We ran r²SCAN+rVV10 with HSE06 band edges on a cubic ScAl3 (110)/cubic Sc4C3 (110) Schottky contact (remark: this method failed a lab check: a barrier's change between two metals on one substrate) and found that its Schottky barrier Φ_n is 0.91 eV and its Schottky barrier Φ_p is 0.06 eV.